Q: What does rev-vdW-DF2 give for MoOF$_4$ on Si-precovered Mo(110) (10.7 Si/nm²) (slab cell with a surface area of 1.12 nm²)?
A: The shortest bond from adsorbate F to surface Si is 1.70 Å, the longest Mo-F bond length within the adsorbate is 2.23 Å and the Mo-O bond length within the adsorbate is 1.67 Å.

Task: estimate the rev-vdW-DF2 result for atomic F adsorbed on Ru/Si-terminated CsCl-type RuSi(110) precovered with 12.3 F per nm² (slab cell with a surface area of 0.97 nm²) (remark: the surface itself rearranges; the layer rearranges into a lower form than its reference; the layer has a lower arrangement that the search missed; may include a further rebuilding of the surface).
Answer: shortest bond from adsorbate F to surface Si 1.66 Å and shortest bond from adsorbate F to surface Ru 2.37 Å